Calculated properties

Crystal; Symmetry; measured; Method; Result
ZnPt3O6; Cmmm; -; r²SCAN; r2SCAN gap without the coupling 0.55 eV
CdRuTeO6; P-31c; -; HSE; theoretical least direct gap 1.88 eV
NaInO2; R-3m; -; r²SCAN; "electron density of states mass 0.30 m_e; effective density of conduction states at 300 K 4.2e+18 per cm³; distance to the next conduction band 3.90 eV; hole mass 3.0 m_e; hole density of states mass 11 m_e; effective density of valence states at 300 K 8.8e+20 per cm³"
Cu3SbSe4; Pmn2_1; -; r²SCAN; "elastic constant (C44) 20.1 GPa; elastic constant (C55) 20.1 GPa; elastic constant (C66) 23.1 GPa"
Sr3InAs3; Pnma; -; r2SCAN+rVV10; hydrostatic bulk modulus 41.6 GPa
Ag3TaTe2Se2; Cmm2; -; HSE; theoretical band gap 2.0 eV
BaMgCoF7; P2_1/c; -; r2SCAN+U; theoretical band gap 2.7 eV
Co6Al19; C2/m; -; r²SCAN; nearest neighbours (Co–Al) 2.22 Å
Ag2AuZn5; I4/mmm; -; r²SCAN; volume 15 Å³/atom
Na2TlSbCl6; R3; -; r2SCAN+rVV10; "shear modulus 5.3 GPa; Young's modulus 14.6 GPa; Poisson ratio 0.38; density 3.49 g/cm³; hydrostatic bulk modulus 20.2 GPa; universal anisotropy index 1.0"
Sr2CuO2Br2; I4/mmm; -; r²SCAN; mean spins with what they induce (Cu) 0.63 μB
NiZn15; P-6m2; -; r²SCAN; states at the Fermi level 0.16 per eV per atom
Ti2TaSi2; P4/mbm; -; r²SCAN; "electrons per atom (filled shells, Ti 3d) 3.0; band centre from the Fermi level (filled shells, Ti 3d) -1.87 eV; electrons per atom (filled shells, Ta 5d) 4.1; band centre from the Fermi level (filled shells, Ta 5d) -1.95 eV; electrons per atom (filled shells, Si 3p) 3.0; band centre from the Fermi level (filled shells, Si 3p) -3.58 eV"
Sc9MgIn2; P4/mmm; -; r²SCAN; bulk modulus 61 GPa
YAu7Al5; Imm2; -; r²SCAN; "states at the Fermi level per eV per atom of its element (Y 4d) 0.54; states at the Fermi level per eV per atom of its element (Au 5d) 0.068; states at the Fermi level per eV per atom of its element (Al 3p) 0.21"
CaGa2SnO6; R-3; -; r²SCAN; "mean Bader charge (Ca) 1.65 e; mean Bader charge (Ga) 1.95 e; mean Bader charge (Sn) 2.54 e; mean Bader charge (O) -1.35 e"
Cs3Ac2US6; C2/m; -; r2SCAN+rVV10; "electron mass (along a) 0.49 m_e; electron mass (along b) 0.52 m_e; electron mass (normal to the ab plane) 0.60 m_e"
Ti2MnRu; Fm-3m; -; r2SCAN+SOC; "orbital moments (spins along a, Ti) -0.012 μB; orbital moments (spins along a, Mn) 0.024 μB; orbital moments (spins along a, Ru) 0.013 μB"
Bi2InS4; Pbam; -; r²SCAN; "colour CIELAB (L*) 66; colour CIELAB (a*) -5; colour CIELAB (b*) -9; colour CIELAB (C*) 10"
Ca8Pd3Ag2; Cmmm; -; r²SCAN; "unscreened plasma energy of free electrons 3.10 eV; least unscreened plasma energy over polarisations 3.02 eV; lowest plasmon 9.84 eV; plasmonic quality −ε1/ε2 at 633 nm 1.2; sunlight absorbed by an opaque piece 33 %; daylight through a 10 nm film 48 %"
Y6C2PTe3; C2/m; -; r²SCAN; "states at the Fermi level per eV per atom of its element (Y 4d) 0.41; states at the Fermi level per eV per atom of its element (C 2p) 0.054; states at the Fermi level per eV per atom of its element (P 3p) 0.027; states at the Fermi level per eV per atom of its element (Te 5s) 0.002; states at the Fermi level per eV per atom of its element (Te 5p) 0.056"
Bi2NiPdO6; P2_1/c; -; r2SCAN+U; "mean Bader charge (Bi) 1.98 e; mean Bader charge (Ni) 1.35 e; mean Bader charge (Pd) 1.43 e; mean Bader charge (O) -1.12 e"
Y4GaSiN; Cmcm; -; r²SCAN; resistivity times mean free path along worst axis 147 ×10⁻¹⁶ Ω m²
Ag3P2S8; P-3m1; -; r2SCAN+rVV10; site moments (Ag) 0.25 μB
MnPd6Cu2; C2/m; -; r²SCAN; "log moment slope with log volume 0.37; hydrostatic bulk modulus 168 GPa"
CaAg2GeS4; I-42m; -; HSE; theoretical band gap 1.0 eV
WMoNi2P4; P-6m2; -; r²SCAN; "electrons per atom (filled shells, P 3p) 3.6; band centre from the Fermi level (filled shells, P 3p) -5.10 eV"
MnPd6Cu; Fm-3m; -; r²SCAN; "reflectance (450 nm) 63 %; reflectance (550 nm) 62 %; reflectance (633 nm) 65 %; reflectance (650 nm) 65 %"
Au7Ga5; P-1; -; r²SCAN; "plasma frequency 5.48 eV; rms Fermi velocity 8.69 ×10⁵ m/s; resistivity times mean free path 15.3 ×10⁻¹⁶ Ω m²; lowest plasma frequency 5.11 eV; highest plasma frequency 5.79 eV; resistivity times mean free path along best axis 14.2 ×10⁻¹⁶ Ω m²"
CsCl-type RbI; -; "bulk modulus = 10.1 GPa (CsCl structure, high-pressure phase, equation-of-state fit extrapolated to zero pressure, high-pressure X-ray diffraction); RbI (NaCl structure, Fm-3m): pressure slope of the gap = 197 meV/GPa (from shift of lowest exciton absorption peak, up to 3 kbar, UV absorption under pressure)"; r2SCAN+rVV10; "gap slope with pressure 213 meV/GPa; theoretical gap slope with log volume -3.33 eV; theoretical least direct gap slope with log volume -3.57 eV; hydrostatic bulk modulus 15.6 GPa"
Cu2AsBr5; P1; -; r2SCAN+rVV10; mean electron effective mass 1.50 m_e
C18H13AuFP; P-1; -; r2SCAN+rVV10; distance to the next valence band 0.50 eV